Calculated properties

Calculations on C6H4F8N2O6 (P-1) with HSE06+BSE yield a binding energy of the lowest direct exciton of 5.321 eV and an energy of the lowest bright exciton of 3.858 eV.

With PET-MAD-S 1.6 (machine-learned potential), we obtain for Ag4Bi (C2/m) a volume of 19.9 Å³ per atom.